hydroxylated (001) face of monoclinic-phase HfO2 bearing 7.6 bridging OH groups per square nanometer, F atom (bonded to 2 Hf of the surface) of reacted NF3 (split into NO (with O from the slab, on O) and 3 × F (on Hf)), surface coverage 0.95 nm⁻² by PBEsol ΔSCF on r2SCAN+rVV10 geometries (remark: its lab check passed, but had no case like this; other products may be lower) → core-level F 1s binding energy (from the vacuum level of the adsorbate-free surface, calibrated to one measured line) 689.88 eV
F-covered AlN(0001) (3 F per 4 topmost Al), surface F atom (bonded to Al; 0.1 Å below the adsorbate-free surface's top heavy atom; one of 4 alike) beside intact adsorbed acetic acid, surface coverage 1.00 nm⁻² by HSE06 ΔSCF on r2SCAN+rVV10 geometries (remark: its lab check passed, but had no case like this; the slab has an unscreened polarization field; the slab's own field lowers the top's lines by roughly 0.55 eV against the substrate's; a bond of the surface opens) → core-level F 1s binding energy (from the vacuum level of the adsorbate-free surface, calibrated to one measured line) 690.39 eV